| formula | case | method | remark | quadrupole coupling eQVzz/h of ¹⁴N [MHz] | net spin on the atom (in its Voronoi cell) [electrons] |
|---|---|---|---|---|---|
| GaN | complex formed by In on the Ga site and an interstitial F atom, charge 0, spin 1/2, about C1 symmetry, nucleus: N with 4 Ga at 1.93 to 1.95 Å, 2.77 Å from the atom with the most spin | r²SCAN on HSE06 geometries | this charge is never the stable one | -0.34 | 0.052 |